Calculated properties

When surface-bound CO on the (100) facet of rhodium (supercell area of 1.16 nm²) is calculated with optB88-vdW//rev-vdW-DF2, the E$_{ads}$ per adsorbate at 12.0 nm⁻² (average, negative = bound) is -1.85 eV and the E$_{ads}$ per adsorbate at 13.8 nm⁻² (average, negative = bound) is -1.73 eV.
We ran hybrid DFT (HSE06) on V_O near the a-ZrO$_2$/a-SiO$_2$ interface (at a depth of 4.7 Å in amorphous ZrO$_2$ from interface 2, 2-fold coordinated by Zr) (remark: one site in one model; the glass itself may hold the carrier; includes a wider rearrangement of the stack; not converged with the cell's size; an unsure charge correction; a lower structure may be missing; this method missed its lab check; includes rebonding) and found that its ΔQ = (Σ m$_i$ ΔR_i²)^½ between charge states +2 and 0 is 26.0 amu^½ Å.
We ran PBE0-D3(BJ)//ωB97X-D3(BJ) on the gas-phase conversion of WF$_6$ to W(PH$_2$)F$_5$ via protonolysis by PH$_3$ with release of HF (remark: the same calculation in ωB97M-V missed its lab check on transition metals' reaction enthalpies) and found that its ΔH$_r$(T = 298 K) is 128.8 kJ mol⁻¹.
When the reaction Ti(CH3CH(CH3)O)4* → Ti(CH3CH(CH3)O)3* + CH3CH(CH3)O* on Si-terminated C54-TiSi2(111) precovered with 8.8 Si per nm² (supercell area of 1.82 nm²) is calculated with optB88-vdW//rev-vdW-DF2 (remark: the same calculation in rev-vdW-DF2 missed its lab check on clean surfaces' barriers; the search may have missed a lower arrangement of the layer; the path may rise further; only an estimate, as no saddle converged), the forward barrier E$_a$,fwd, referenced to the adsorbed reactant is 0.37 eV and the E$_a$,app (from the gas-phase reactant) is -1.59 eV.
We ran DFT (r2SCAN) on the (Mg$_{\mathrm{In}}$ + N$_{\mathrm{O}}$) complex in bixbyite In$_2$O$_3$ (Ia-3, no. 206) (lowest formation energy configuration for each q) (remark: not checked against measurements) and found that its charge-state +1 relaxation volume, Fermi level pinned to the valence band edge is -0.4 Å^3 and its relaxation volume for q = +1, E$_F$ at the CBM is 5.0 Å^3.
We ran optB88-vdW//rev-vdW-DF2 on *N$_2$H$_4$ → *NH$_2$NH + *H on (CH$_3$)$_3$CN*-precovered Mo(110), 2.9 (CH$_3$)$_3$CN* nm⁻² (supercell area of 1.75 nm²) (remark: not checked against measurements) and found that its reaction energy E$_{rxn}$, non-interacting separate adsorbates is -1.49 eV.
We ran RPBE//rev-vdW-DF2 on atomic H adsorbed on Al-terminated Al3Ti(110) precovered with 3.6 CH3CH(CH3)O per nm² (1.4 nm² cell) (remark: the same calculation in rev-vdW-DF2 missed its lab check on clean surfaces) and found that its formation energy referenced to gas-phase H$_2$ is -0.13 eV and its ΔΔE_ads vs. clean surface (positive = weaker binding) is -0.15 eV.
We ran DFT (LDA) on Hf-doped layered hexagonal Al$_{0.75}$Sc$_{0.25}$N with charge-compensating cation vacancies (Hf on 6.25%, vacancies on 2.08% of cation sites), layers held flat (+2% biaxial strain relative to the wurtzite phase's (0001) plane, one Al$_{32}$Sc$_{12}$Hf$_3$N$_{48}$ SQS cell) (remark: not checked against measurements) and found that its a is 3.323 angstrom and its lattice parameter c is 4.337 angstrom.
When InGaZnO$_4$ in the R3m structure with 11.1% Re occupancy of the Ga positions (dopant density 1.4×10²¹ cm⁻³) (ordered uncharged dopants of point symmetry m, crystal with separate gallium and zinc layers, r2SCAN-optimized lattice of the undoped material, spin-orbit effects ignored) is calculated with HSE06 on r²SCAN geometries (remark: not checked against measurements; another form is close in energy, and other methods may prefer it), the doped-to-undoped conduction band velocity ratio at the filling level for one electron per dopant, corrected for supercell band folding is 0.96, the spectral weight of the unfolded conduction band at the hypothetical E$_F$ for n = N$_{dopant}$ is 94 %, the contribution of rhenium orbitals to the conduction band at the hypothetical Fermi surface for one electron per dopant is 3.2 % and the fraction of the conduction band on the replaced host atom prior to doping, at the filling level for one electron per dopant is 1.8 %.
We ran LAK on r²SCAN geometries on an O atom (bonded to 4 Zn; to 3 Zn without the defect; 2.79 Å from the defect) at interstitial H (charge -1; as H on metal; nearest metals Zn at 1.6 Å, Zn at 1.7 Å, Ga at 3.3 Å, Zn at 3.4 Å and Zn at 3.5 Å) in amorphous Ga-Zn oxide (Ga:Zn = 1:5) (remark: such values missed their lab check; a learned potential made the glass; usually not the lowest form at this charge; includes a lasting rearrangement of the glass) and found that its ¹⁷O NMR quadrupolar coupling parameter C_Q is 1.34 MHz.
When an O atom (bonded to 3 In and 1 Ga; to 2 In and 1 Ga without the defect; 2.71 Å from the defect) at an O vacancy with one H 2.6 Å away (charge -1; as H on metal; the missing O was bonded to 3 In and 1 Ga; the metals nearest to the vacant site are In at 1.7 Å, Ga at 2.2 Å, In at 2.2 Å, Ga at 2.5 Å and Ga at 3.5 Å) in amorphous In-Ga oxide (In:Ga = 2:1) is calculated with DFT (r2SCAN) (remark: such values missed their lab check; a learned potential made the glass; metals trap two of the electrons, and in HSE06 such forms are almost never as stable as charge +1; the sign means little, as η is near 1), the ¹⁷O NMR quadrupolar coupling parameter C_Q is 1.99 MHz and the η (EFG) is 0.93.
When the HF$_2$⁻ + NH$_4$⁺ cleavage of GeH$_3$-H at its Ge-H bond in water (adduct-free direct pathway, 1 M etchant as a preformed complex, 3 added explicit waters) is calculated with ωB97M-V/SMD//B3LYP-D4 (remark: this method missed its lab check), the ΔE$_{elec}$ of the reactant complex vs. separated reactants is -12.0 kJ mol⁻¹, the electronic energy of the transition state relative to the separated reactants (Ge-F forms, Ge-H breaks and H transfer) is 87.3 kJ/mol and the electronic energy of the post-reaction complex with respect to the separated reactants is -15.4 kJ mol⁻¹.
We ran rev-vdW-DF2 on Ir(C2H4)2Cp adsorbed on Ir(211) precovered with 4.4 CO per nm² (supercell area of 1.82 nm²) and found that its Bader charge on the adsorbate (net) is -0.16 e, its adsorbate-induced work function change is -1.03 eV and its highest adsorbate normal-mode frequency (harmonic approximation) is 3111 cm^-1.
We ran DD-r²SCAN on the (N$_{\mathrm{O}}$ + N$_{\mathrm{O}}$) complex in m-HfO$_2$ (on O bonded to 4 Hf at 2.20 Å on average and O bonded to 4 Hf at 2.20 Å on average, magnetization 1 μB per cell at charge -1 and 0 μB per cell at charge -2, not the lowest-energy form at charge -2) (remark: one charge is never the lowest (negative U); the pair isn't bound at some charges; such values missed their lab check) and found that its E$_{em}$ for electron capture at q = -1 (vertical, if radiative) is 2.91 eV and its vertical absorption energy for exciting an electron from the defect at charge -2 to the conduction band is 5.16 eV.
We ran transition-state theory on HSE06-D3(BJ)//r²SCAN+rVV10 on the etch step (*O)2SiF2 + HCl(g) + H2O(g) → (*O)SiClF2 + *OH + H2O(g) (HCl breaking the Si-O back bond, with H2O as the proton's relay) on hydroxylated α-quartz SiO$_2$(0001) (9.7 geminal silanols/nm²) (cell area 1.44 nm²) (remark: r2SCAN+rVV10 missed its lab check on barriers; a higher saddle may lie on the way; a proton is already shared or passed in the adsorbed state; the products lie above the transition state; the saddle covers only a later part of the step) and found that its log10 of the elementary-step rate constant in s⁻¹ from the adsorbed state at T = 25 °C is -17.9, its log10 of the elementary-step rate constant in s⁻¹ from the adsorbed state at T = 250 °C is -5.0 and its log10 of the elementary-step rate constant in s⁻¹ from the adsorbed state at T = 600 °C is 1.9.
When the recoil ejection of Cl from the surface of initially bare α-Al2O3(0001), then modified (added HCl: 0.7 per nm²) (momentum imparted along the outward normal to the topmost atom, Cl, held to the surface by 1 Cl-Al bond, 1.37 nm² surface cell at 0 K) is calculated with PBEsol on r²SCAN geometries (remark: not checked against measurements), the frozen-geometry removal energy E$_{rem}$ of neutral Cl is 5.69 eV.